Calculated properties

When Mo substituting for Ti in TiIrRhIn in I-4m2 (1 in 8) is calculated with PBEsol, the density of states N(E) averaged over approximately E_F ± 0.4 eV is 0.446 states/eV per atom, the spin polarisation near the Fermi level is 5.83 % and the max. atomic spin moment m_s is 0.450 Bohr magnetons.

When Cu2 Ni1 Pt1 in #139 is calculated with r²SCAN, the lattice parameter a is 3.656 angstrom and the c-axis lattice parameter is 7.324 angstrom.

We ran LDA+SOC on Ga1 O3 Ti1 in #161 and found that its density of states N(E) averaged over approximately E_F ± 0.4 eV is 0.619 states/eV per atom, its max. atomic spin moment m_s is 0.871 Bohr magnetons and its magnitude of the largest atomic orbital magnetic moment is 0.031 Bohr magnetons.

We ran HSE12 on Al1 In2 N3 in #119 and found that its computed direct band gap is 1.934 eV.

We ran HSE06 on neutral oxygen at an interstitial site (O_i) in Hf1 Mo2 N3 in #182 (36-atom cell, from the pure elements) (remark: doubtful: it includes the strain energy of another functional's geometry) and found that its formation enthalpy is 2.11 eV.

When a substitutional sulfur impurity at the nitrogen site (SN) in uranium nitride chloride in #129 (1 in 8) is calculated with PBEsol, the total spin magnetic moment of the cell is 16.99 Bohr magnetons and the max. atomic spin moment m_s is 1.691 Bohr magnetons.

When the (0001) surface of RhCu2 in P-3m1 (12.5 Å film) is calculated with OFR2, the density of states N(E) averaged over approximately E_F ± 0.2 eV is 0.915 states/eV per atom.

We ran PBEsol on the (110) surface of Sc3VRu4 in P4/mmm (10.9 Å film) and found that its computed bandgap energy is 0.00 eV.

We ran r²SCAN on Ag3 Ba3 Ca2 Pd3 Sr1 in #5 and found that its compression modulus is 34 GPa.

When a substitutional scandium impurity at the molybdenum site (ScMo) (site 1 of 3) in Mo3 S7 Sn1 Te1 in #156 (1 in 9) is calculated with r2SCAN+rVV10, the density of states N(E) averaged over approximately E_F ± 0.4 eV is 0.158 states/eV per atom.

When a substitutional iodine impurity at the tellurium site (ITe) (next to 2 Pb and 4 Sn) in Pb1 S1 Sn1 Te1 in #1 (1 in 8) is calculated with HSE06 (remark: doubtful: the cells may differ in a second way, such as a distortion that only some of them made, so their differences needn't come from the stated change), the energy of substitution is 0.49 eV.

We ran OFR2 on a neutral V-on-Ir antisite (next to 10 Ir and 2 V) in VIr7 in Fm-3m (32-atom cell, Ir-rich) (remark: doubtful: it includes the strain energy of another functional's geometry) and found that its formation enthalpy is 1.10 eV.